Relaxed structures from a DFT study of an In vacancy near the interface of Al2O3 on In0.5Ga0.5As(110)

They can include metastable forms and reference structures, such as a clean host or a free molecule. Learned potentials proposed many of the starting structures, and made any amorphous part.

A periodic cell (Al60As54Ga30H4In23O90, charge +1), relaxed in HSE06:
261
Lattice="11.849 0 0 0 12.4576 0 0.4713 -0.3127 30.4117" pbc="T T T"
As 1.757 8.151 0.223
As 7.376 8.235 0.233
As 1.707 4.106 0.274
As 1.76 12.385 0.28
As 7.843 4.099 0.46
Ga 3.215 6.107 0.576
Ga 9.114 1.876 0.654
Ga 8.92 6.421 0.675
Ga 8.975 10.001 0.745
Ga 2.836 10.243 0.833
Ga 2.838 2.061 0.91
As 7.778 12.261 0.858
H 8.606 12.274 2.13
In 0.323 8.19 2.414
In 0.281 12.318 2.436
In 0.252 4.083 2.45
In 6.122 8.157 2.541
As 10.571 1.957 2.619
In 6.287 4.07 2.633
As 10.494 6.163 2.563
As 10.515 10.218 2.64
As 4.505 2.113 2.712
As 4.555 6.069 2.69
As 4.48 10.233 2.66
In 5.895 12.388 2.737
As 7.742 8.103 4.632
As 1.794 8.241 4.602
As 1.692 -0.038 4.661
Ga 3.058 2.035 4.748
As 7.928 3.858 4.734
Ga 9.157 6.023 4.662
Ga 3.197 6.203 4.728
Ga 9.047 10.201 4.67
Ga 3.094 10.345 4.707
As 7.687 12.303 4.683
Ga 9.393 1.696 4.826
As 1.688 4.181 4.754
In 11.525 0.375 6.371
In 6.083 -0.038 6.736
As 0.162 3.986 6.715
In 6.144 4.052 6.661
As 10.614 6.077 6.734
In 0.209 8.312 6.659
In 6.126 8.255 6.687
As 4.505 10.334 6.721
As 10.438 10.387 6.694
As 4.482 2.033 6.767
As 4.571 6.161 6.752
As 1.495 0.079 8.526
As 1.681 4.209 8.664
Ga 3.12 6.271 8.734
Ga 3.003 10.468 8.677
Ga 3.001 2.036 8.756
As 7.679 4.114 8.801
Ga 9.143 6.141 8.815
As 7.738 8.217 8.751
As 1.736 8.329 8.76
Ga 9.101 10.3 8.763
As 7.657 12.362 8.835
Ga 8.766 2.005 9.275
As 4.439 10.367 10.715
In 0.183 -0.053 10.789
As 4.389 2.067 10.845
In 11.987 4.145 10.843
As 4.459 6.199 10.799
In 6.06 8.276 10.79
As 10.389 10.359 10.847
In 5.991 -0.004 10.913
In 6.03 4.115 10.891
As 10.411 6.211 10.918
In 12.007 8.297 10.858
As 10.436 2.035 11.004
Ga 3.176 10.349 12.835
Ga 8.91 10.378 12.842
As 1.76 -0.066 12.886
As 1.764 4.115 12.908
Ga 3.118 6.199 12.872
As 1.77 8.284 12.904
As 7.587 8.266 12.921
As 7.568 0.015 12.998
Ga 3.114 2.025 12.998
Ga 8.963 2.056 13.049
As 7.591 4.133 12.999
Ga 8.975 6.205 12.964
In 11.86 -0.101 14.843
As 10.261 10.315 14.85
As 4.583 10.412 14.849
In 11.939 8.349 14.927
As 10.466 2.06 15.004
In 12.031 4.131 15.007
As 4.384 6.183 14.978
As 10.42 6.199 14.987
In 6.001 8.238 15.034
As 4.446 2.023 15.137
In 5.999 4.106 15.123
In 6.219 0.018 15.301
Ga 2.605 6.47 16.688
Ga 3.025 10.33 16.715
As 1.616 -0.073 16.895
Ga 8.91 10.285 16.926
Ga 2.786 2.057 17.012
As 7.905 3.856 16.967
Ga 8.998 6.047 17.009
As 1.38 8.511 17.124
As 7.561 8.095 17.163
Ga 9.589 1.769 17.326
As 1.472 4.278 17.295
As 7.792 0 17.428
H 3.997 10.443 17.963
H 7.096 4.028 18.235
O 3.564 6.639 18.333
O 10.307 9.997 18.29
O 10.794 2.825 18.459
O 3.372 1.463 18.886
O 9.945 5.549 18.854
O 10.457 0.492 19.02
O 4.961 4.065 19.143
Al 11.309 4.442 19.096
Al 10.957 11.348 19.212
Al 2.081 0.143 19.276
Al 3.776 5.288 19.411
Al 3.837 7.851 19.578
Al 7.014 8.451 19.618
O 5.137 9.03 19.577
Al 9.714 9.108 19.725
O 8.026 9.877 19.69
O 0.772 11.186 19.715
O 8.734 7.664 19.863
Al 11.152 1.825 19.964
Al 3.998 2.684 19.99
O 6.245 11.568 20.074
O 2.752 4.087 20.227
O 3.176 11.273 20.233
O 1.087 1.359 20.268
Al 8.971 6.033 20.252
O 2.266 8.366 20.338
Al 4.833 10.615 20.336
O 5.913 2.297 20.415
Al 6.215 4.014 20.404
O 0.687 5.704 20.41
O 7.322 5.384 20.535
O 4.498 6.506 20.524
Al 1.857 10.108 20.525
O 10.918 3.608 20.738
O 11.257 8.54 20.666
Al 6.291 0.675 20.769
O 10.05 10.743 20.765
Al 8.067 11.196 20.777
Al 0.761 7.395 20.899
O 8.022 0.522 21.116
O 6.671 7.949 21.388
Al 1.636 4.616 21.491
Al 5.912 6.322 21.605
O 10.645 1.189 21.682
O 3.526 2.143 21.671
Al 1.837 1.783 21.794
O 5.418 4.504 21.917
O 9.8 5.933 21.87
Al 11.156 9.945 21.977
O 5.215 0.41 22.083
O 1.165 9.961 22.145
O 4.955 10.186 22.108
Al 8.99 1.405 22.236
Al 10.185 4.201 22.241
O 7.734 10.479 22.404
O 1.119 3.199 22.517
O 8.724 3.138 22.614
Al 6.429 9.252 22.551
O 2.596 5.438 22.717
O 0.546 7.077 22.708
O 1.391 0.503 22.96
Al 4.796 1.969 22.996
Al 10.607 7.148 23.004
Al 11.443 0.418 23.055
O 5.172 6.589 23.173
O 10.404 8.876 23.186
Al 4.737 11.604 23.245
Al 4.294 5.027 23.335
O 11.019 11.237 23.298
O 8.92 0.432 23.713
O 11.114 4.388 23.713
Al 1.94 9.663 23.711
O 2.866 8.18 23.827
O 6.428 1.963 23.888
Al 1.94 6.618 23.915
O 4.251 3.412 24.041
Al 7.936 11.382 23.958
Al 7.576 3.293 24.12
O 3.179 10.898 24.128
O 4.065 0.737 24.164
O 6.114 8.725 24.181
O 6.236 11.687 24.193
Al 0.444 2.99 24.286
O 11.156 1.558 24.36
Al 4.501 7.645 24.4
Al 2.322 0.559 24.484
O 10.102 6.704 24.623
Al 10.701 10.036 24.602
O 6.909 4.74 24.676
O 3.572 6.022 24.904
O 0.677 9.681 24.912
O 2.037 2.232 24.964
O 8.855 10.278 24.961
Al 9.486 1.276 25.227
Al 5.993 0.672 25.267
Al 11.213 5.333 25.256
O 8.799 2.91 25.358
O 0.886 6.389 25.391
Al 3.679 2.774 25.572
O 12.062 3.833 25.843
Al 6.532 8.49 25.898
O 2.026 -0.209 26.033
O 7.705 0.463 25.956
Al 3.299 11.022 25.968
O 7.505 6.996 26.079
O 4.799 8.162 26.119
Al 9.253 7.017 26.156
O 5.01 1.802 26.337
Al 6.829 5.295 26.306
O 4.906 11.451 26.305
O 10.759 10.298 26.382
Al 3.763 5.604 26.633
O 2.978 3.977 26.728
O 10.187 5.64 26.759
O 2.504 9.702 26.821
Al 0.642 9.933 26.77
Al 8.965 10.084 26.783
O 10.071 1.402 26.875
O 7.119 9.802 26.914
O 5.348 5.433 27.084
Al 1.168 6.798 27.142
Al 8.96 3.034 27.161
Al 1.305 3.652 27.214
O 9.431 8.355 27.283
O 2.883 6.952 27.431
O 7.706 4.287 27.507
Al 3.72 8.556 27.51
O 12.143 8.259 27.592
Al 7.904 0.324 27.72
Al 5.738 10.718 27.679
Al 1.743 0.317 27.804
O 0.93 1.978 27.823
O 0.737 5.24 27.947
O 0.49 11.451 27.96
O 9.058 11.451 27.976
Al 4.951 1.199 28.077
O 3.375 0.563 28.22
Al 11.07 1.843 28.234
O 6.267 -0.14 28.288
O 8.032 1.967 28.284
O 10.384 3.492 28.311
Al 10.849 5.19 28.34
O 4.727 9.563 28.476
Al 10.647 8.234 28.61
Al 10.71 11.461 28.768
Al 6.944 3.289 28.881
O 5.426 2.536 29.049
O 10.509 6.584 29.348
O 10.7 0.688 29.492
O 10.574 9.792 29.482
H 4.774 5.774 29.852

A periodic cell (Al60As54Ga30H4In23O90, net moment 1 μB), relaxed in HSE06:
261
Lattice="11.849 0 0 0 12.4576 0 0.4713 -0.3127 30.4117" pbc="T T T"
As 1.667 8.215 0.244
As 7.367 8.311 0.163
As 7.818 4.132 0.421
As 1.646 12.411 0.36
Ga 9.021 1.87 0.636
Ga 8.85 6.461 0.637
Ga 3.196 6.295 0.695
Ga 9.005 10.022 0.721
As 7.731 12.219 0.77
Ga 2.777 10.281 0.892
Ga 2.852 1.86 1.23
As 1.963 4.151 1.492
H 8.569 12.249 2.04
In 6.184 4.159 2.53
In 0.306 8.214 2.497
In 6.227 8.3 2.526
As 4.652 6.258 2.636
As 10.281 6.352 2.63
In 0.19 12.34 2.566
As 10.308 1.859 2.704
As 4.7 1.994 2.741
In 11.485 4.106 2.686
As 4.43 10.221 2.681
As 10.469 10.225 2.672
In 5.986 12.257 2.79
As 1.929 4.125 4.035
Ga 3.215 6.209 4.63
As 1.718 -0.041 4.688
Ga 3.158 2.002 4.691
As 7.664 4.072 4.658
As 1.744 8.203 4.666
As 7.65 8.275 4.71
Ga 8.975 6.176 4.775
Ga 3.045 10.31 4.755
Ga 9.072 10.293 4.764
As 7.646 12.325 4.785
Ga 8.989 1.961 4.871
As 10.524 2.384 6.723
In 6.047 4.105 6.735
In 0.119 8.158 6.743
In 5.998 -0.044 6.828
In 11.903 0.138 6.757
As 4.417 2.054 6.798
As 10.408 6.034 6.77
As 4.422 6.145 6.759
In 5.994 8.232 6.753
As 4.428 10.326 6.774
As 10.465 10.348 6.766
As 1.477 4.122 8.423
Ga 9.075 2.036 8.703
As 1.694 -0.004 8.792
As 7.655 -0.026 8.835
Ga 2.939 2.174 8.84
As 7.621 4.067 8.821
Ga 2.957 6.045 8.8
Ga 9.004 6.122 8.825
As 1.707 8.224 8.8
As 7.659 8.236 8.77
Ga 3.011 10.338 8.799
Ga 9 10.337 8.775
In 0.189 4.088 10.704
As 10.355 2.062 10.845
As 4.429 6.164 10.793
In 6.025 8.228 10.835
As 4.465 10.336 10.791
As 10.337 10.343 10.846
In 6.008 -0.009 10.887
In 11.934 -0.024 10.858
As 4.39 2.04 10.877
In 6.008 4.09 10.884
As 10.376 6.139 10.889
In 11.924 8.254 10.851
Ga 3.078 6.174 12.845
Ga 8.871 10.363 12.839
As 1.724 -0.08 12.917
Ga 8.96 2.044 12.897
As 1.723 4.098 12.877
Ga 8.968 6.167 12.931
As 7.579 8.23 12.943
As 1.726 8.265 12.887
Ga 3.132 10.331 12.86
As 7.549 0.005 12.998
Ga 3.078 2.016 12.989
As 7.57 4.113 12.987
As 10.24 10.299 14.848
In 11.822 -0.106 14.853
As 10.436 2.065 14.895
In 11.917 8.331 14.912
As 4.546 10.397 14.886
In 12.02 4.117 14.972
As 4.332 6.175 14.971
As 10.406 6.181 14.967
In 5.967 8.22 15.028
As 4.414 1.997 15.136
In 5.936 4.094 15.063
In 6.207 0.002 15.299
Ga 2.569 6.467 16.69
Ga 2.97 10.29 16.735
As 1.576 -0.094 16.917
As 7.844 3.898 16.918
Ga 8.922 10.289 16.927
Ga 2.768 2.027 16.999
Ga 8.979 6.071 16.964
Ga 9.45 1.869 17.14
As 1.315 8.48 17.139
As 7.546 8.104 17.159
As 1.441 4.251 17.298
As 7.796 0.013 17.43
H 3.893 10.368 18.027
H 7.121 3.975 18.245
O 3.557 6.647 18.325
O 10.323 9.965 18.299
O 10.689 2.737 18.388
O 9.924 5.518 18.81
O 3.382 1.454 18.883
Al 11.228 4.338 18.953
O 10.424 0.414 19.11
O 4.969 4.07 19.128
Al 10.991 11.309 19.212
Al 2.09 0.141 19.27
Al 3.776 5.291 19.393
Al 3.856 7.858 19.564
Al 7.033 8.448 19.608
O 5.16 9.034 19.588
Al 9.731 9.095 19.739
O 8.043 9.871 19.7
O 0.8 11.164 19.734
Al 11.124 1.78 19.919
O 8.753 7.655 19.859
Al 4.011 2.683 19.971
O 6.265 11.567 20.073
O 1.081 1.357 20.244
O 2.779 4.08 20.227
Al 8.991 6.021 20.225
Al 4.854 10.62 20.339
O 3.205 11.302 20.268
O 5.926 2.304 20.409
Al 6.224 4.022 20.384
O 2.312 8.394 20.36
O 7.337 5.385 20.527
O 0.777 5.761 20.468
O 4.519 6.505 20.506
Al 1.902 10.125 20.55
Al 6.317 0.68 20.75
O 10.925 3.601 20.655
O 11.271 8.522 20.707
O 10.064 10.711 20.784
Al 8.106 11.201 20.768
Al 0.815 7.425 20.934
O 8.04 0.526 21.118
O 6.694 7.95 21.389
Al 1.674 4.635 21.484
Al 5.931 6.327 21.59
O 10.664 1.223 21.696
O 3.538 2.134 21.655
Al 1.842 1.791 21.758
O 9.834 5.933 21.84
O 5.44 4.506 21.912
Al 11.175 9.94 21.987
O 5.258 0.423 22.084
O 4.977 10.198 22.119
Al 9.008 1.418 22.227
Al 10.23 4.2 22.18
O 1.185 9.962 22.16
O 7.749 10.49 22.405
O 1.134 3.206 22.494
Al 6.451 9.256 22.544
O 8.751 3.156 22.591
O 2.62 5.434 22.742
O 0.577 7.116 22.754
O 1.407 0.52 22.947
Al 11.462 0.425 23.043
Al 4.815 1.983 22.969
Al 10.63 7.161 22.977
O 5.19 6.599 23.162
O 10.416 8.886 23.209
Al 4.762 11.623 23.245
Al 4.321 5.034 23.329
O 11.042 11.247 23.304
O 8.934 0.446 23.709
O 11.135 4.394 23.673
Al 1.958 9.665 23.72
O 2.892 8.189 23.849
O 6.455 1.993 23.878
Al 1.965 6.624 23.926
Al 7.954 11.393 23.949
O 4.272 3.418 24.029
O 4.079 0.758 24.147
Al 7.612 3.322 24.092
O 3.185 10.919 24.128
Al 0.455 2.997 24.245
O 6.138 8.734 24.181
O 6.256 11.712 24.21
O 11.18 1.561 24.355
Al 4.531 7.649 24.399
Al 2.34 0.57 24.467
O 10.115 6.7 24.598
Al 10.722 10.051 24.609
O 6.925 4.756 24.661
O 3.611 6.03 24.915
O 0.697 9.693 24.924
O 2.046 2.245 24.969
O 8.875 10.305 24.968
Al 6.045 0.727 25.241
Al 9.514 1.292 25.213
Al 11.225 5.342 25.218
O 8.83 2.93 25.337
O 0.913 6.372 25.406
Al 3.701 2.774 25.552
O 12.053 3.835 25.805
Al 6.554 8.503 25.896
O 2.049 -0.181 26.031
O 7.731 0.499 25.956
Al 3.303 11.027 25.965
O 7.529 7.007 26.069
Al 9.279 7.027 26.137
O 4.825 8.161 26.123
O 5.017 1.792 26.325
Al 6.851 5.309 26.29
O 4.904 11.416 26.32
O 10.78 10.307 26.395
Al 3.796 5.61 26.639
O 3.002 3.981 26.715
O 10.228 5.658 26.743
O 2.516 9.707 26.828
Al 0.659 9.93 26.777
Al 8.982 10.095 26.785
O 10.11 1.43 26.859
O 7.139 9.809 26.922
Al 8.987 3.041 27.141
Al 1.315 3.648 27.132
O 5.381 5.436 27.097
Al 1.189 6.779 27.155
O 9.453 8.361 27.269
O 2.904 6.952 27.44
O 7.74 4.3 27.475
Al 3.74 8.561 27.504
O 12.163 8.247 27.589
Al 7.907 0.334 27.717
Al 5.746 10.712 27.688
Al 1.761 0.342 27.791
O 0.956 2.022 27.858
O 0.773 5.198 27.967
O 0.517 11.476 27.961
O 9.074 11.471 27.964
Al 4.955 1.201 28.074
Al 11.081 1.858 28.237
O 6.274 -0.136 28.282
O 3.379 0.569 28.253
O 8.055 1.98 28.265
O 10.398 3.504 28.311
Al 10.865 5.197 28.326
O 4.747 9.546 28.488
Al 10.664 8.239 28.604
Al 6.959 3.308 28.839
Al 10.727 11.479 28.758
O 5.439 2.567 28.994
O 10.525 6.588 29.334
O 10.705 0.702 29.488
O 10.613 9.807 29.46
H 4.364 5.498 29.791

A periodic cell (Al60As54Ga30H4In23O90, charge -1), relaxed in HSE06:
261
Lattice="11.849 0 0 0 12.4576 0 0.4713 -0.3127 30.4117" pbc="T T T"
As 1.629 4.144 0.185
As 1.629 8.249 0.213
As 7.361 8.267 0.212
As 1.639 0.002 0.333
As 7.802 4.147 0.445
Ga 3.096 6.195 0.502
Ga 9.076 1.927 0.712
Ga 8.897 6.452 0.691
Ga 8.938 10.037 0.749
As 7.734 12.301 0.847
Ga 2.758 2.125 0.906
Ga 2.729 10.313 0.863
H 8.551 12.304 2.126
In 0.352 4.143 2.509
In 6.094 4.178 2.509
In 0.26 8.225 2.463
In 6.067 8.212 2.508
In 0.16 12.406 2.518
As 4.426 6.185 2.602
As 10.46 6.176 2.558
As 4.419 10.286 2.649
In 5.838 -0.017 2.744
As 10.503 2.085 2.671
As 4.426 2.151 2.688
As 10.457 10.269 2.651
As 1.715 0.001 4.649
As 7.65 4.086 4.612
Ga 9.079 6.112 4.642
As 1.746 8.221 4.625
As 7.668 8.224 4.624
As 7.613 -0.038 4.697
Ga 2.961 2.194 4.741
Ga 3.051 6.056 4.656
Ga 3.037 10.328 4.711
Ga 9.003 10.316 4.677
Ga 9.072 2.023 4.764
As 1.463 4.189 4.891
In 11.92 0.12 6.696
As 10.52 2.399 6.72
In 6.05 4.125 6.702
As 10.457 6.004 6.712
As 4.429 6.18 6.723
In 0.115 8.176 6.668
In 6.038 8.222 6.682
As 4.462 10.344 6.724
As 10.407 10.37 6.707
In 6.022 -0.013 6.776
As 4.416 2.073 6.767
As 1.484 4.141 8.451
Ga 9.081 2.018 8.683
As 1.707 8.243 8.748
As 7.686 8.226 8.727
Ga 3.041 10.336 8.745
Ga 9.014 10.331 8.749
As 1.702 0.004 8.759
As 7.651 -0.033 8.816
Ga 2.974 2.17 8.809
As 7.63 4.067 8.797
Ga 2.991 6.062 8.759
Ga 9.054 6.089 8.782
In 0.226 4.086 10.734
In 11.96 -0.019 10.838
As 10.373 2.069 10.837
As 4.441 6.173 10.782
In 6.059 8.22 10.803
In 11.955 8.257 10.818
As 4.483 10.334 10.758
As 10.358 10.348 10.825
In 6.024 -0.009 10.872
As 4.405 2.047 10.876
In 6.029 4.097 10.867
As 10.399 6.144 10.874
Ga 3.107 6.172 12.845
Ga 3.161 10.322 12.836
Ga 8.902 10.361 12.825
As 1.747 -0.084 12.907
Ga 8.991 2.04 12.896
As 1.75 4.096 12.906
Ga 8.997 6.169 12.924
As 7.602 8.232 12.927
As 1.746 8.262 12.872
As 7.573 0.004 12.988
Ga 3.107 2.011 12.995
As 7.596 4.114 12.976
As 10.264 10.298 14.844
In 11.854 -0.108 14.855
As 10.458 2.06 14.914
In 11.951 8.334 14.91
As 4.579 10.399 14.862
In 12.043 4.113 14.994
As 4.367 6.172 14.97
As 10.432 6.184 14.974
In 6 8.219 15.022
As 4.444 1.996 15.146
In 5.977 4.089 15.062
In 6.241 0.002 15.291
Ga 2.603 6.453 16.691
Ga 3.023 10.305 16.727
As 1.607 -0.095 16.921
As 7.878 3.888 16.931
Ga 8.941 10.284 16.926
Ga 2.796 2.027 17.016
Ga 9.01 6.062 16.98
As 1.371 8.488 17.129
Ga 9.505 1.861 17.185
As 7.569 8.095 17.163
As 1.468 4.248 17.311
As 7.822 0.009 17.431
H 3.973 10.409 17.998
H 7.128 3.983 18.242
O 3.576 6.624 18.334
O 10.332 9.963 18.301
O 10.739 2.758 18.425
O 9.95 5.516 18.842
O 3.393 1.442 18.904
Al 11.278 4.364 19.027
O 10.449 0.423 19.105
O 4.979 4.049 19.148
Al 10.992 11.307 19.225
Al 2.098 0.128 19.287
Al 3.787 5.27 19.407
Al 3.862 7.836 19.575
Al 7.041 8.43 19.619
O 5.164 9.014 19.585
Al 9.739 9.082 19.738
O 8.048 9.856 19.698
O 0.803 11.153 19.738
Al 11.143 1.78 19.95
O 8.761 7.64 19.877
Al 4.017 2.667 20
O 6.271 11.553 20.076
O 2.781 4.067 20.239
O 1.096 1.344 20.27
Al 9.001 6.006 20.252
Al 4.859 10.601 20.337
O 3.206 11.269 20.258
O 5.935 2.285 20.427
Al 6.233 4.003 20.408
O 0.748 5.715 20.45
O 2.307 8.36 20.356
O 7.346 5.366 20.541
O 4.524 6.488 20.519
Al 1.898 10.096 20.549
O 10.93 3.585 20.703
O 11.288 8.516 20.685
Al 6.317 0.66 20.772
O 10.07 10.7 20.783
Al 8.106 11.182 20.776
Al 0.804 7.39 20.924
O 8.044 0.505 21.132
O 6.694 7.933 21.395
Al 1.667 4.609 21.499
Al 5.932 6.309 21.608
O 10.67 1.198 21.711
O 3.54 2.127 21.683
Al 1.845 1.775 21.795
O 5.441 4.493 21.924
O 9.837 5.91 21.87
Al 11.186 9.922 21.986
O 5.237 0.398 22.084
O 4.978 10.173 22.112
Al 9.013 1.394 22.246
Al 10.229 4.175 22.231
O 1.195 9.942 22.163
O 7.756 10.467 22.405
O 1.13 3.192 22.52
O 8.751 3.128 22.613
Al 6.453 9.24 22.552
O 2.623 5.421 22.737
O 0.576 7.078 22.736
O 1.41 0.493 22.968
Al 4.816 1.954 23.004
Al 10.636 7.131 23.009
Al 11.463 0.408 23.07
O 5.192 6.579 23.177
O 10.425 8.859 23.196
Al 4.756 11.592 23.247
Al 4.32 5.015 23.347
O 11.044 11.223 23.3
O 8.946 0.42 23.723
O 11.134 4.368 23.724
Al 1.967 9.65 23.731
O 2.893 8.168 23.84
O 6.449 1.951 23.892
Al 1.966 6.606 23.93
Al 7.957 11.372 23.958
Al 7.599 3.282 24.117
O 4.277 3.401 24.052
O 3.204 10.885 24.144
O 4.085 0.718 24.163
O 6.137 8.715 24.184
O 6.259 11.676 24.19
Al 0.468 2.979 24.306
O 11.184 1.542 24.383
Al 4.527 7.633 24.41
Al 2.342 0.553 24.493
O 10.125 6.689 24.627
Al 10.72 10.024 24.603
O 6.935 4.736 24.658
O 3.597 6.013 24.917
O 0.697 9.67 24.92
O 2.064 2.228 24.959
O 8.87 10.264 24.959
Al 9.506 1.266 25.24
Al 6.003 0.649 25.28
Al 11.238 5.319 25.27
O 8.821 2.902 25.355
O 0.907 6.384 25.401
Al 3.692 2.778 25.585
O 12.097 3.828 25.863
Al 6.555 8.489 25.902
O 2.047 -0.207 26.047
O 7.722 0.455 25.961
Al 3.324 11.032 25.988
O 7.529 6.994 26.073
O 4.824 8.156 26.126
Al 9.279 7.014 26.162
O 5.014 1.79 26.337
Al 6.854 5.292 26.288
O 4.94 11.46 26.298
O 10.776 10.306 26.372
Al 3.778 5.6 26.65
O 2.989 3.976 26.743
O 10.201 5.631 26.764
O 2.525 9.704 26.823
Al 0.656 9.938 26.777
Al 8.989 10.086 26.785
O 10.087 1.406 26.886
O 7.142 9.804 26.913
O 5.372 5.422 27.065
Al 1.179 6.809 27.149
Al 8.987 3.037 27.161
Al 1.319 3.657 27.269
O 9.454 8.358 27.28
O 2.898 6.956 27.431
O 7.732 4.292 27.484
Al 3.739 8.557 27.515
O 12.15 8.269 27.586
Al 7.93 0.33 27.728
Al 5.765 10.724 27.68
Al 1.759 0.303 27.849
O 0.944 1.961 27.828
O 0.741 5.262 27.952
O 0.502 11.437 27.965
O 9.079 11.454 27.973
Al 4.965 1.195 28.084
O 3.405 0.519 28.229
O 6.29 -0.136 28.289
Al 11.085 1.839 28.256
O 8.044 1.978 28.274
O 10.408 3.494 28.313
Al 10.856 5.198 28.358
O 4.751 9.571 28.462
Al 10.663 8.244 28.627
Al 10.725 11.469 28.794
Al 6.958 3.305 28.864
O 5.437 2.557 29.014
O 10.508 6.598 29.345
O 10.703 0.686 29.502
O 10.574 9.803 29.489
H 4.623 5.912 29.744
